First-principles data

Within r²SCAN+rVV10, C28H26N2O4Ti [C2, #5] is found to have a magnitude of the Ti quadrupole coupling constant of 15.5 MHz and a highest-frequency Ti NQR line of 3.06 MHz.
Within r2SCAN meta-GGA, Sn2RhBa2 [C2/m, #12] is found to have a mean Bader charge on barium atoms of 1.18 e, a mean Bader charge on rhodium atoms of -1.08 e and a mean Bader charge on tin atoms of -0.64 e.